r²SCAN+U predicts that MnCrTeO6 (space group C2/c) has an electron mass (at 15° from the normal to the ab plane) of 1.2 m_e, an electron mass (at 15° from a) of 1.4 m_e and an electron mass (along b) of 12 m_e. r²SCAN+rVV10 predicts that C10H16MnO9S (space group P21) has an elastic constant (C46) of 0.2 GPa. r²SCAN+rVV10 predicts that KLi2AcBi2 intermetallic (space group P-3m1) has a distance to the next valence band of 0.00 eV. r²SCAN+U gives CaEu2Cu2O6 (calcium europium copper oxide) (space group C2/c) an absorption of a small sphere in water (400 to 700 nm) of 2.6 μm²/μm³ and an absorption of a small sphere in water (700 to 1350 nm) of 5.0 μm²/μm³. r²SCAN gives Ba2NdIrO6 (space group Fm-3m) a mean spins with what they induce (Ir) of 1.98 μB. r²SCAN predicts that Dy2CuGe6 (dysprosium copper germanide) (space group Amm2) has a field gradient Vzz (Cu) of -1.02 ×10²¹ V/m², a field gradient's asymmetry (Cu) of 0.25, a quadrupole coupling size (Cu) of 5.44 MHz and a highest NQR line (Cu) of 2.75 MHz. r²SCAN gives Sr3Ag2 intermetallic (space group P4/mbm) a colour CIELAB (L*) of 83, a colour CIELAB (a*) of 0.00, a colour CIELAB (b*) of 1 and a colour CIELAB (C*) of 1. r²SCAN predicts that ordered W0.75Mo0.25 (space group R-3m) has a states at the Fermi level per eV per atom of its element (W 5d) of 0.34 and a states at the Fermi level per eV per atom of its element (Mo 4d) of 0.42. r²SCAN+rVV10 predicts that C12H18 (space group P-1) has an electron effective mass of 2.10 electron masses. r²SCAN predicts that Fe3Ni3Pd2 (space group Pmmm) has a formation energy of -0.1 eV per atom. r²SCAN predicts that SrCa2CdF8 (strontium calcium cadmium fluoride) (space group Pmmm) has a distance to the next valence band of 0.00 eV. r²SCAN gives Ba3CaRuO6 (space group R-3c) a mean spins with what they induce (Ru) of 2 μB.